{"compound": "Sn_4 cluster adsorbed on Cu(111)", "system": "unreacted with the surface", "method": "PBEsol", "remark": "the same calculation in r2SCAN+rVV10 missed its lab check; a larger cell may hold a lower, longer shape", "energy of the heaped or upright form less the flat-lying form [eV]": 1.07}
{"compound": "W_2 on O-terminated TiN(111), O filling every site of the next N layer", "system": "unreacted with the surface", "method": "RPBE", "remark": "the same calculation in r2SCAN+rVV10 missed its lab check; rests on an intact structure that is metastable against reacting with the surface; an idealized termination", "energy of the heaped or upright form less the flat-lying form [eV]": 0.45}
{"compound": "W_2 on single-layer WSe2", "system": "unreacted with the surface", "method": "PBEsol", "remark": "the same calculation in r2SCAN+rVV10 missed its lab check; rests on an intact structure that is metastable against reacting with the surface", "energy of the heaped or upright form less the flat-lying form [eV]": 0.08}
{"compound": "Zn6 cluster on H-terminated Si(111) (one H per top Si atom)", "system": "unreacted with the surface", "method": "rev-vdW-DF2", "remark": "the same calculation in r2SCAN+rVV10 missed its lab check; a larger cell may hold a lower, longer shape; rests on an intact structure that is metastable against reacting with the surface", "energy of the heaped or upright form less the flat-lying form [eV]": 0.01}
{"compound": "3-atom rhodium cluster adsorbed on the α-cristobalite SiO2(101) surface bearing 2.4 trimethylsiloxy and 2.4 OH groups per nm²", "system": "unreacted with the surface", "method": "rev-vdW-DF2", "remark": "the same calculation in r2SCAN+rVV10 missed its lab check; may include a change of the surface itself; an atom lies within the surface; rests on an intact structure that is metastable against reacting with the surface; the flat form isn't level", "energy of the heaped or upright form less the flat-lying form [eV]": 0.10}
{"compound": "4-atom Ni cluster on bare Ta-terminated θ-TaN(0001)", "system": "unreacted with the surface", "method": "RPBE", "remark": "the same calculation in r2SCAN+rVV10 missed its lab check", "energy of the heaped or upright form less the flat-lying form [eV]": 1.73}
{"compound": "a 4-atom Ni cluster on Ru(0001)", "system": "unreacted with the surface", "method": "RPBE", "remark": "the same calculation in r2SCAN+rVV10 missed its lab check", "energy of the heaped or upright form less the flat-lying form [eV]": 1.05}
{"compound": "a 3-atom W cluster on β-Si3N4(10-10) with 4.5 NH2 and 4.5 NH per nm²", "system": "unreacted with the surface", "method": "PBEsol", "remark": "the same calculation in r2SCAN+rVV10 missed its lab check; may include a change of the surface itself; rests on an intact structure that is metastable against reacting with the surface; the flat form isn't level", "energy of the heaped or upright form less the flat-lying form [eV]": -0.72}
{"compound": "supported Mo_4 cluster on surface-fluorinated α-Al2O3(0001) carrying 15.3 bridge-bonded F atoms/nm²", "system": "unreacted with the surface", "method": "HSE06+D3(BJ)//r2SCAN+rVV10", "remark": "the same calculation in r2SCAN+rVV10 missed its lab check; the flat form isn't level", "energy of the heaped or upright form less the flat-lying form [eV]": 0.20}
{"compound": "Co_4 cluster on the clean m-HfO2(-111) surface", "system": "unreacted with the surface", "method": "PBEsol", "remark": "the same calculation in r2SCAN+rVV10 missed its lab check", "energy of the heaped or upright form less the flat-lying form [eV]": -0.12}
{"compound": "a 3-atom Ta cluster on monolayer WS2", "system": "unreacted with the surface", "method": "PBEsol", "remark": "the same calculation in r2SCAN+rVV10 missed its lab check; rests on an intact structure that is metastable against reacting with the surface", "energy of the heaped or upright form less the flat-lying form [eV]": 1.44}
{"compound": "a 5-atom Bi cluster on monolayer MoS2", "system": "unreacted with the surface", "method": "PBEsol", "remark": "the same calculation in r2SCAN+rVV10 missed its lab check", "energy of the heaped or upright form less the flat-lying form [eV]": -1.11}
{"compound": "Ni_5 on ML 1T-HfS2", "system": "unreacted with the surface", "method": "PBEsol", "remark": "the same calculation in r2SCAN+rVV10 missed its lab check; rests on an intact structure that is metastable against reacting with the surface", "energy of the heaped or upright form less the flat-lying form [eV]": 2.48}